Si vacancy near the relaxed Si<sub>0.25</sub>Ge<sub>0.75</sub>(001)/SiO<sub>2</sub> interface, at a depth of 0.2 Å in amorphous SiO<sub>2</sub> from interface 1, with 2 O and 2 Si nearest neighbors by HSE (remark: one site in one model; shallow levels aren't counted; the defect moves or rebonds away from this site; includes a wider rearrangement of the stack) -> stable defect charge at E<sub>F</sub> − E<sub>V</sub> = 0, with E<sub>V</sub> that of Si<sub>0.25</sub>Ge<sub>0.75</sub> 0.00 e, stable charge state at the CBM of Si<sub>0.25</sub>Ge<sub>0.75</sub> -2 e